DFT results

We ran r2SCAN+rVV10 + transition-state theory with a kT/h prefactor on near-interfacial V_O in model 2 of an amorphous SiO₂/InGaZnO₄ bilayer, both layers amorphous (1.2 Å into the amorphous InGaZnO4 from interface 1, total charge 0, reaction: the O vacancy + H2 → 2 H on its cations) (remark: one path at one site in one model; the products have a lower arrangement; not checked against measurements) and found that its zero-point-corrected log10 of the reverse reaction rate in s⁻¹ at 125 °C is 3.8 and its zero-point-corrected log10 of the reverse reaction rate in s⁻¹ at 400 °C is 7.7.

We ran r2SCAN+rVV10 + transition-state theory with a kT/h prefactor on an O₂Si≡Si• centre near the SiO₂/Si(110) interface (1.4 Å into the amorphous SiO2 from interface 1, total charge 0, reaction: Si• + H2O → Si-OH + H) (remark: one path at one site in one model; the released atom ends up bonded, not free; an end point may not be fully relaxed; more than one step, with one saddle converged; not checked against measurements) and found that its zero-point-corrected log10 of the reverse reaction rate in s⁻¹ at 125 °C is 0.2 and its zero-point-corrected log10 of the reverse reaction rate in s⁻¹ at 400 °C is 5.6.